Calculated properties

We ran DFT (r2SCAN) on EuOsO4 (P-1) and found that its Eu 5d PDOS per atom integrated over occupied states is 1.0, its EF-referenced center of mass of the occupied Eu 5d partial DOS is -4.25 eV, its Eu 4f PDOS per atom integrated over occupied states is 6.3, its EF-referenced center of mass of the occupied Eu 4f partial DOS is -1.10 eV, its Os 5d PDOS per atom integrated over occupied states is 5.3 and its EF-referenced center of mass of the occupied Os 5d partial DOS is -4.71 eV.
We ran r2SCAN+rVV10 on Sc4SnSbTe2 (P2/m) and found that its Sc 3d PDOS per atom integrated over occupied states is 1.8, its EF-referenced center of mass of the occupied Sc 3d partial DOS is -2.60 eV, its Sn 5s PDOS per atom integrated over occupied states is 1.5, its EF-referenced center of mass of the occupied Sn 5s partial DOS is -7.70 eV, its Sn 5p PDOS per atom integrated over occupied states is 3.4 and its EF-referenced center of mass of the occupied Sn 5p partial DOS is -2.08 eV.
We ran DFT (r2SCAN) on Zn2Ti3O8 (R-3m) and found that its Zn 3d PDOS per atom integrated over occupied states is 9.9, its Zn 3d-band center vs. VBM (occupied states) is -4.64 eV, its Ti 3d PDOS per atom integrated over occupied states is 1.9, its Ti 3d-band center vs. VBM (occupied states) is -3.46 eV, its O 2p PDOS per atom integrated over occupied states is 5.0 and its O 2p-band center vs. VBM (occupied states) is -2.76 eV.
We ran DFT (r2SCAN) on BaSrAg2Se2F2 (P4mm) and found that its F 2p PDOS per atom integrated over occupied states is 5.7 and its F 2p-band center vs. VBM (occupied states) is -5.13 eV.